DFT results

Formula; System; Functional; Remark; Lower limit of log₁₀[r_uptake(Cl-terminated Si)/r_uptake(SiO2)] at 150 °C; Upper-bound log10 relative uptake rate on Cl-passivated Si with respect to SiO2 at 350 °C
Cl-terminated Si(100)-(2×1) (one Cl per dimer atom) vs. a-SiO2 (4.1 OH/nm²); initial uptake of (1-ethyl-1,4-cyclohexadiene)(ethylbenzene)ruthenium with no inhibitor, precursor at 10 Pa; transition-state theory on r²SCAN+rVV10 (no better than guessing on published processes); "this method missed its lab check on sticking probabilities; first steps on ideal surfaces, not a film's selectivity; one patch of a glass that a learned potential made; the limits are for a further step that takes 1 s or no time; the reference surface relaxed to a lower form; the slab has a lower form; this approach missed its lab check on selectivity; uptake on Cl-terminated Si may be too low; uptake on SiO2 is rough"; -19.3; -5.9